rhombohedral calcium silver chloride CaAgCl3 (R3c)
functional: r2SCAN+rVV10 (on a learned potential's structures, which DFT didn't relax again where its forces were small, with any size correction from that potential's own relaxations)
Em (Cl vacancy, 3D): 0.35 eV

orthorhombic lead indium chloride PbInCl3 (Pnma), ion: Cl, by: vacancy, directions: 3
functional: r2SCAN+rVV10 (on a learned potential's structures, which DFT didn't relax again where its forces were small, with any size correction from that potential's own relaxations)
Em (Cl vacancy, 3D): 0.19 eV